Within G0W0 with the Wannier-Mott model (from r2SCAN), orthorhombic strontium stannate (Pnma, #62) is found to have an energy of the lowest-lying direct excitonic state at the G₀W₀+BSE level of 3.87 eV.
Mg2Ga2O5 (P21) was studied in G0W0 with the Bethe-Salpeter equation (from r2SCAN), where its energy of the lowest-lying direct excitonic state at the G₀W₀+BSE level equals 5.36 eV and its computed binding energy of the exciton associated with the optical gap equals 0.59 eV.